DFT results

compound & symmetry & functional & result \\
\hline
KNH2 & P21/m & the RPA on parting layers (on PBEsol's orbitals, with r2SCAN+rVV10's spacing and relaxation) & exfoliation energy in the random phase approximation 11.5 meV/Å² \\
TlSb & P63mc & r2SCAN+rVV10 & mass density 7.37 g/cm3; energy above the lowest-energy combination of other phases 171 meV per atom; atomization energy per atom 2.43 eV per atom; electronic DOS g(EF) 0.04 per eV per atom \\